Calculated properties

r2SCAN, from the optical spectrum predicts that Er4UC4 (I4/m) has a plasma energy of the free electrons of 2.11 eV.
r2SCAN, from the optical spectrum predicts that CaBi3O6 (R-3) has a plasma energy of the free electrons of 2.69 eV.